Calculated properties

We ran HSE06//r2SCAN+rVV10 on the reaction OH(surface) + 1/2 F2(g) → F(surface) + 1/2 O2(g) + 1/2 H2(g) on fluorine-exchanged hydroxylated α-Al$_2$O$_3$(0001) (15.3 bridging OH nm⁻², 10.2 nm⁻² of them replaced by F) (lateral cell area of 1.37 nm²) (remark: not checked against measurements) and found that its mean reaction energy (from zero up to this coverage) is -0.87 eV.

When an isolated pair of neutral Fe and Mo atoms (lowest electronic state found, positive if the Mo end is positive) is calculated with scalar-relativistic r2SCAN, the dipole moment (0.25 Å apart) is -0.93 D, the dipole moment (0.3 Å apart) is 4.25 D, the dipole moment (0.35 Å apart) is 2.84 D, the dipole moment (0.4 Å apart) is 1.41 D, the dipole moment (0.45 Å apart) is 0.42 D and the dipole moment (0.5 Å apart) is -0.46 D.

We ran r2SCAN+rVV10//rev-vdW-DF2 on the reaction NiCp2* + H* → Ni(Cp)* + CpH* on Si-terminated NiSi2(111) (remark: the same calculation in rev-vdW-DF2 missed its lab check; the path may rise further; only an estimate, as no saddle converged) and found that its activation barrier from the separately adsorbed reactants is 0.55 eV.

When MoO$_2$I$_2$(a) → MoO$_2$I(a) + I(a) on the Mo(110) surface with a preadsorbed oxygen density of 10.7 atoms/nm² (simulation cell of 1.12 nm² in the surface plane) is calculated with RPBE//rev-vdW-DF2 (remark: the layer has a lower arrangement that the search missed; the barrier may be far too high, as the path may not begin at the reactant's lowest pose; the layer rearranges into a higher form than its reference, and a lower one may exist; no saddle was found on the path), the energy of the proposed path's top relative to the gas-phase reactant is -0.54 eV and the energy of the proposed path's top less that on the clean surface, both relative to the gas is 3.14 eV.